Calculated properties

Calculations on tetragonal Ca₁₀Bi₄O₃ (I4/mmm) with r2SCAN+rVV10 yield a formation energy of -1.75 eV/atom.
With HSE06+D3, we obtain for tetragonal BiAl₂Se₄ (P4/nnc) a formation energy of -0.82 eV/atom.
Calculations on Sr2Cu2ZnO2S2 (I4/mmm) with HSEsol yield a formation energy of -1.65 eV/atom.
With r²SCAN, we obtain for Cu2HgO2 (P43212) a formation energy of -0.45 eV/atom.
Calculations on cubic Cr₂Ru (Fd-3m) with r²SCAN yield a formation energy of 0.22 eV/atom.
Calculations on triclinic MgAl₂Si₂O₈ (P-1) with r2SCAN+rVV10 yield a formation energy of -3.16 eV/atom.
With HSE06, we obtain for rhombohedral RbLuO₂ (R-3m) a formation energy of -2.74 eV/atom.
With r²SCAN, we obtain for tetragonal lithium iron arsenide (P4/nmm) a formation energy of -0.49 eV/atom.
Calculations on Sc3Mg2Zr (P4/mmm) with r2SCAN+rVV10 yield a formation energy of -0.02 eV/atom.
Calculations on AgZn2GaSe4 (Cm) with r2SCAN+rVV10 yield a formation energy of -0.62 eV/atom.
Calculations on Re3Co (P63/mmc) with r²SCAN yield a formation energy of -0.01 eV/atom.
Calculations on monoclinic Cu₂WO₅ (C2/m) with r²SCAN yield a formation energy of -1.47 eV/atom.
Calculations on monoclinic hexafluoroethane (C2/m) with rev-vdW-DF2 yield a formation energy of -1.72 eV/atom.
Calculations on orthorhombic Tb₂Ni₂In (Cmmm) with r²SCAN yield a formation energy of -0.56 eV/atom.
With r²SCAN, we obtain for cubic antiperovskite Sr₃BiN a formation energy of -1.07 eV/atom.
Calculations on rhombohedral Bi₁₀Se₃ (R-3m) with r2SCAN+rVV10 yield a formation energy of -0.16 eV/atom.
Calculations on orthorhombic Hf₅C₄N (Immm) with r²SCAN yield a formation energy of -1.32 eV/atom.
Calculations on orthorhombic Lu₃Cu₄Si₄ (Immm) with r²SCAN yield a formation energy of -0.66 eV/atom.
With r²SCAN, we obtain for orthorhombic Ga₂AlN₃ (Cmc2₁) a formation energy of -0.98 eV/atom.
Calculations on tetragonal SrNi₂Ge₂ (I4/mmm) with r²SCAN yield a formation energy of -0.52 eV/atom.
With r²SCAN, we obtain for Fe2SnS4 (Pnma) a formation energy of -0.43 eV/atom.
Calculations on monoclinic Sr₂MnWO₆ (P2₁/c) with r2SCAN+U yield a formation energy of -2.79 eV/atom.
With r2SCAN+rVV10, we obtain for hexagonal MgInBr₃ (P6₃/mmc) a formation energy of -1.27 eV/atom.
Calculations on tetragonal UNiAs₂ (P4/nmm) with r²SCAN yield a formation energy of -0.77 eV/atom.